First-principles data

Ag2NaLiSe2 (space group P-3m1, No. 164) by MS-PBEl => computed band gap E_g 0.35 eV